First-principles data

crystal & method & remark & log10 of the backward rate constant in site⁻¹ s⁻¹ at 300 °C and unit coverages \\
\hline
reaction TaH3Cp2* → TaH3(Cp)* + (Cp)* on Si-terminated TaSi2(10-12) & harmonic transition-state theory on RPBE//rev-vdW-DF2 & the surface itself rearranges; it probably has a faster way to split; DFT didn't follow the whole path & -1.8 \\
Mo(NH$_2$)I* → MoI* + NH$_2$* on the Mo/N-terminated β-Mo$_2$N(001) surface & harmonic transition-state theory on r2SCAN+rVV10//rev-vdW-DF2 & the same calculation in rev-vdW-DF2 missed its lab check on barriers & 9.6 \\